LiSrBi [P6$_{3}$/mmc, no. 194] | r²SCAN+rVV10 | energy of formation -1.00 eV/atom